Formula	System	Method	Remark	Result
vitreous TiSi<sub>2</sub>O<sub>6</sub>	one NH3 molecule, at one cell's bottleneck, in a ring of 1 Ti, 7 Si and 8 O atoms, centred 1.71 Å from the nearest atom of the undisturbed glass, closest contact H to O 1.98 Å	rev-vdW-DF2 on r²SCAN+rVV10 geometries	not checked against measurements; a learned potential made the glass; a lower path may be missing	permeation barrier (highest point on the lowest-barrier path through the glass, relative to the free gas) 0.89 eV; migration energy E<sub>m</sub> (deepest site to the peak of the lowest-barrier path across the glass) 2.33 eV
amorphous MgSiO3	one Ne atom, at one cell's bottleneck, in a ring of 2 Mg, 3 Si and 5 O atoms, centred 2.03 Å from the nearest atom of the undisturbed glass, closest contact Ne to O 2.31 Å	r²SCAN+rVV10	not checked against measurements; a learned potential made the glass; bonds of the glass change	permeation barrier (highest point on the lowest-barrier path through the glass, relative to the free gas) 1.30 eV; migration energy E<sub>m</sub> (deepest site to the peak of the lowest-barrier path across the glass) 1.35 eV; zero-point energy correction to the permeation barrier 0.04 eV
vitreous LaAlO<sub>3</sub>	one Kr atom, at one cell's bottleneck, in a ring of 2 Al, 2 La and 4 O atoms, centred 2.11 Å from the nearest atom of the undisturbed glass, closest contact Kr to O 2.54 Å	rev-vdW-DF2 on r²SCAN+rVV10 geometries	not checked against measurements; a learned potential made the glass; bonds of the glass change; a lower path may be missing	permeation barrier (highest point on the lowest-barrier path through the glass, relative to the free gas) 4.49 eV
vitreous WO<sub>3</sub>	one He atom	PBE0-D3(BJ) on r²SCAN+rVV10 geometries	not checked against measurements; a learned potential made the glass; its cells are open ones, with large voids; in some cells the top is approximate, as no saddle converged, or the barrier is only a lower bound for its path, or a lower path may be missing	median permeation barrier over 3 cells (highest point on the lowest-barrier path through the glass, relative to the free gas) -0.02 eV
silicon-rich a-SiN:H ([H] = 13 at.%, cell composition Si<sub>52</sub>N<sub>56</sub>H<sub>16</sub>)	one NH3 molecule, at one cell's bottleneck, in a ring of 8 Si and 7 N atoms, centred 1.47 Å from the nearest atom of the undisturbed glass, closest contact H to H 1.57 Å	PBE0-D3(BJ) on r²SCAN+rVV10 geometries	not checked against measurements; the glass is a bond-switching model; for the intact gas, which may also react with the glass; one of the path's saddles is unconfirmed, so the barrier may be too low; a lower path may be missing	permeation barrier (highest point on the lowest-barrier path through the glass, relative to the free gas) 2.90 eV; migration energy E<sub>m</sub> (deepest site to the peak of the lowest-barrier path across the glass) 3.55 eV
amorphous As2Se3	one He atom	PBE0-D3(BJ) on r²SCAN+rVV10 geometries	not checked against measurements; a learned potential made the glass; in some cells a lower path may be missing, or the top is approximate, as no saddle converged	median permeation barrier over 5 cells (highest point on the lowest-barrier path through the glass, relative to the free gas) 0.42 eV; median diffusion barrier over 5 cells (highest point on the lowest-barrier path through the glass, relative to the lowest-energy site) 0.42 eV
amorphous GeS2	one N2 molecule, at one cell's bottleneck, centred 2.45 Å from the nearest atom of the undisturbed glass, closest contact N to S 3.10 Å	r²SCAN on r²SCAN+rVV10 geometries	not checked against measurements; a learned potential made the glass; the top is approximate, as no saddle converged	permeation barrier (highest point on the lowest-barrier path through the glass, relative to the free gas) 0.73 eV; migration energy E<sub>m</sub> (deepest site to the peak of the lowest-barrier path across the glass) 0.60 eV
vitreous Y<sub>2</sub>Si<sub>2</sub>O<sub>7</sub>	one Kr atom, at one cell's bottleneck, in a ring of 4 Y, 2 Si and 6 O atoms, centred 1.39 Å from the nearest atom of the undisturbed glass, closest contact Kr to O 2.71 Å	r²SCAN+rVV10	not checked against measurements; a learned potential made the glass; bonds of the glass change; a lower path may be missing	permeation barrier (highest point on the lowest-barrier path through the glass, relative to the free gas) 4.77 eV; migration energy E<sub>m</sub> (deepest site to the peak of the lowest-barrier path across the glass) 3.91 eV; zero-point energy correction to the permeation barrier 0.02 eV